Computed values

DFT (PBEsol) gives LiBaAs (P-6m2) (+2.4% (0001) biaxial strain, out-of-plane dimension fixed) (remark: without LO-TO splitting) a highest Γ-point phonon frequency of 326 1/cm.

DFT (PBEsol) predicts that a 2D form of Fe2PCl (cell parameters taken from Fe2AsCl) (remark: doubtful) has a magnetization M of 1.06 μB per atom.

r2SCAN+rVV10 predicts that Mg2PBr (R3m) has a cell volume per atom of 26.8 Å^3/atom.

CHGNet 0.3.0 (machine-learned potential) gives FeCoPt (Imm2) (uniaxially strained by +2% along [010]) (remark: doubtful: it relaxed to a cell whose proportions differ from the given one's by over 8%) a cell volume per atom of 12.9 Å^3/atom.

DFT (PBE) predicts that ZnSiN2 (P3m1) has a second-order elastic constant C13 of 76.81 GPa, a second-order elastic constant C33 of 367.4 GPa, a second-order elastic constant C44 of 72.17 GPa, a VRH Poisson's ratio of 0.268, a vL (polycrystal) of 7.850 km s⁻¹ and a polycrystalline transverse sound velocity of 4.420 km s⁻¹.

PET-OMat-S (machine-learned potential) gives In7P2As5 (R3m) a VRH shear modulus G of 27.30 GPa, a modulus of elasticity (Hill average) of 69.42 GPa, a second-order elastic constant C11 of 92.48 GPa, a second-order elastic constant C12 of 31.96 GPa, a second-order elastic constant C13 of 26.73 GPa and a second-order elastic constant C33 of 100.1 GPa.

LDA (VWN) predicts that K4AgAuBi2 (C2/m) has a calculated Eg^dir of 0.974 eV.

PBE+D3(BJ) gives Zr2Se3Te (P-3m1) an E_f of -1.22 eV per atom.

PW91 gives HfTiSi2 (Cmmm) (remark: doubtful) a mean magnitude of the group velocity on the Fermi surface of 3.899 10⁵ m/s.

DFT (LDA) gives Sn4S5Se2Te (Cm) (+2.25% biaxial strain in the (001) plane, other dimensions held) a DOS near EF (about ±0.4 eV) of 0.142 states/eV per atom, a strain energy Es of 7.357 meV per atom and a direction-averaged in-plane stress σip (positive for tension) of 2.075 GPa.

DFT (PBEsol) gives BaZnCO3F2 (P6_3/m) (biaxially strained by -3% in the (10-10) plane) a strain energy Es of 8.872 meV per atom and a direction-averaged in-plane stress σip (positive for tension) of -3.677 GPa.

DFT (PBE) predicts that Be5Sc (P6/mmm) has an E_f of -0.19 eV per atom.